First-principles data

| compound | theory | remark | thermodynamic energy threshold E$_{thr}$ at 0 K [eV] |
|---|---|---|---|
| the gas-phase dissociative electron attachment e⁻ + GeHMe2Cl → GeHMe2⁻ + Cl | PBE0-D3(BJ)//ωB97X-D3(BJ) | not checked against measurements | 3.17 |